Simulation summary

Ag₂CoSn (space group Pm) / MACE-MPA-0 (machine-learned potential) / lowest optical phonon at the zone centre (negative if imaginary) 55.55 cm⁻¹
SnGeSe4 (space group Cmmm) / PBEsol (remark: doubtful: it includes the strain energy of another functional's geometry) / energy of formation -0.04 eV/atom
HfS₂ (space group Fd3̄m) / HSE06@PBE / calculated band gap 1.57 eV; vs measured: HfS2 (P-3m1): band gap = 1.96 eV (n-type)
Si₃C₅, 2D slab, +0.8% equibiaxial in-plane strain / HSE06@PBE / calculated band gap 1.68 eV
WMo₃S₈ (space group Imm2) / GFN1-xTB (tight binding) (remark: doubtful: it relaxed to a cell whose proportions differ from the given one's by over 8%) / hole mass (harmonic mean over directions) 0.943 m_e
TiSiO4 (space group P63mc) / MACE-MPA-0+D3(BJ) (machine-learned potential) / energy of formation -2.98 eV/atom
Li₂O (space group Fm3̄m), under an applied pressure of 12 GPa / PBEsol / calculated smallest direct gap 5.873 eV
Mo₂GaC MAX phase (space group P6₃/mmc), [11̄00] axis strained uniaxially by -0.8% / PET-OMat-S (machine-learned potential) / energy relative to the unstrained cell 0.572 meV/atom / uniaxial stress, positive in tension -1.667 GPa
ZrTi₂SnS₈, 2D slab, +2% equibiaxial in-plane strain / GFN1-xTB (tight binding) / energy relative to the unstrained cell 5.716 meV/atom / mean in-plane stress, positive in tension 1.233 N/m
GeSe₂ (space group I4̄2d) / PET-OMat-S (machine-learned potential) / lowest optical phonon at the zone centre (negative if imaginary) 46.31 cm⁻¹
SiGeO₄ (space group P1), under an applied pressure of 4 GPa / PBE0@PBE / calculated band gap 6.78 eV
VSn₂S₆ (space group P3̄m1), under an applied pressure of 3 GPa / LDA (VWN) / calculated band gap 0.00 eV
B2 KI / GW (G0W0@PBE) / calculated band gap 5.29 eV; vs measured: KI (Fm-3m): band gap = 6.34 eV
Ca₂TiSnO₆ (space group Amm2) / r2SCAN / hole mass (harmonic mean over directions) 1.481 m_e
RbAuSe (space group Cmcm) / HSE06@PBE / calculated band gap 2.60 eV
hcp Pt (space group P63/mmc) / PET-OMat-S (machine-learned potential) / lowest optical phonon at the zone centre (negative if imaginary) 36.14 cm⁻¹
SnSi₂C₃ (space group I4̄m2), under biaxial strain of +2.4% in the (001) plane, other dimensions fixed / HSE06@PBE / calculated smallest direct gap 2.591 eV
In₂AlGaO₆ (space group R3) / PBEsol / density 6.587 g/cm³ / mean distance to the nearest neighbour 1.957 Å / lattice constant a 5.209 Å / lattice constant c 13.59 Å / mean distance from the In site to its 6 nearest neighbours 2.188 Å
GeSiS₄ (space group I4̄), biaxial ε_∥ = +2%, (001) plane / SevenNet-l3i5 (machine-learned potential) / volume 24.8 Å³/atom
RbNiInF₆ (space group Imma) / PBE+U / net moment 0.00 μB/atom
Na₂Ag₂SeTe (space group P4mm) / PET-MAD-S 1.6 (machine-learned potential) (remark: without LO-TO splitting) / top optical phonon 167 cm-1
TaNbMo₂As₄ (space group Pm) / PBE / calculated band gap 0.00 eV
AlB4N3As2 (space group Cm) / r²SCAN+D3(BJ) / volume 13.3 Å³/atom
wurtzite BN, [11̄00] axis strained uniaxially by -1% / PET-OMAD-S (machine-learned potential) / energy relative to the unstrained cell 1.600 meV/atom / uniaxial stress, positive in tension -8.682 GPa